CaPtAl2 (Cmcm) / DFT (r2SCAN) / enthalpy of formation: -0.93 eV/atom
LuIn4 (Cmmm) / DFT (r2SCAN) / enthalpy of formation: -0.30 eV/atom
V2SiS4 (Fd-3m) / DFT (r2SCAN) / enthalpy of formation: -1.03 eV/atom
LuCu5S4 (P2_1/m) / DFT (r2SCAN) / density ρ: 6.21 g cm⁻³ / energy above the convex hull of competing phases: 60 meV per atom / E_coh per atom: 4.26 eV/atom; vs measured: LuCu5S4 (hexagonal Cu5RTe4 type): density = 5.6 g/cm³ (X-ray density)
CrTe2 (Pa-3) / DFT (r2SCAN) / mean atomic volume: 25.1 Å³/atom
GdRh3B (Pm-3m) / DFT-PBE / density ρ: 10.56 g cm⁻³ / E_coh per atom: 6.17 eV/atom / total DOS at the Fermi energy: 0.85 per eV per atom
rhombohedral La2NiMnO6 (R-3) / r²SCAN+U / density ρ: 6.96 g cm⁻³
NaMn3B2O9 (C2/m) / DFT (r2SCAN) (remark: the magnetic order is undecided) / maximum on-site magnetic moment: 2.20 Bohr magnetons / magnetic polarization J: 0.64 T / magnitude of the spin polarization at the Fermi level: 100 % / lowest energy among non-FM spin configurations, referenced to FM: 0.0 meV per magnetic atom
ZnIr2Te4 (Fd-3m) / DFT (r2SCAN) / magnetization M: 0.00 Bohr magnetons per atom
ThZnAsN (P4/nmm) / r²SCAN+D4 / enthalpy of formation: -1.35 eV/atom
Mg2ZnN2 (C2/c) / DFT (r2SCAN) / mean atomic volume: 11.6 Å³/atom
FeTe (Amm2) / DFT (r2SCAN) / maximum on-site magnetic moment: 3.12 Bohr magnetons / magnetic polarization J: 0.00 T / magnitude of the spin polarization at the Fermi level: 0.0 % / lowest energy among non-FM spin configurations, referenced to FM: -100 meV per magnetic atom; vs measured: FeTe (P4/nmm): ordered moment = 2 μB (for Fe)
Pb3IF5 (P4/n) / DFT-PBE / enthalpy of formation: -2.04 eV/atom
BaRh2Sb (P63/mmc) / r²SCAN+rVV10 / enthalpy of formation: -0.60 eV/atom
KNO (P-1) / r²SCANh / mean atomic volume: 15.7 Å³/atom
MnCo2 (Fd-3m) / DFT-PBE / maximum on-site magnetic moment: 3.48 Bohr magnetons / magnetic polarization J: 2.17 T / magnitude of the spin polarization at the Fermi level: 73 % / lowest energy among non-FM spin configurations, referenced to FM: 37 meV per magnetic atom
K3FeO4 (Fmm2) / r²SCAN+U / calculated electronic band gap: 1.08 eV
BeIn2S4 (Fd-3m) / r²SCANh / calculated electronic band gap: 2.33 eV
FeRuO3F2 (C2) / DFT (r2SCAN) / density ρ: 5.24 g cm⁻³ / energy above the convex hull of competing phases: 84 meV per atom / E_coh per atom: 4.67 eV/atom
ilmenite-type LiAsO3 / DFT (r2SCAN) / density ρ: 4.54 g cm⁻³ / energy above the convex hull of competing phases: -39 meV per atom / E_coh per atom: 4.31 eV/atom; vs measured: LiAsO3 (C2/c): density = 3.66 g/cm³ (single crystal, pycnometry)
K4TiS4 (P-43m) / DFT-PBE / magnetization M: 0.00 Bohr magnetons per atom
Sm3ZrBi5 (P6_3/mcm) / DFT-PBEsol / f → unoccupied band transition energy within Hubbard-I: 6.2 eV
Tl2SiSe3 (P-1) / r²SCAN+rVV10 / mean atomic volume: 28.5 Å³/atom
K2NaIF2 (P2_1/m) / hybrid DFT (HSE06) / calculated electronic band gap: 4.54 eV